Computed values

transition-state theory on HSE06-D3(BJ)//r2SCAN+rVV10 predicts that the reaction PCl3 → PCl2* + Cl* (opening one of the surface's Si-Si bonds) on Si(100)-(2×1), with one H on each dimer atom (1.18 nm² cell, gas at 10 Pa) (remark: r2SCAN+rVV10 missed its lab check on sticking probabilities; with estimated vibrations) has a log₁₀ of the net reaction rate per surface site (s⁻¹) at 150 °C, side reactions ignored of -13.0, a log₁₀ of the net reaction rate per surface site (s⁻¹) at 250 °C, side reactions ignored of -10.5, a log₁₀ of the net reaction rate per surface site (s⁻¹) at 350 °C, side reactions ignored of -8.8 and a log₁₀ of the net reaction rate per surface site (s⁻¹) at 450 °C, side reactions ignored of -7.6.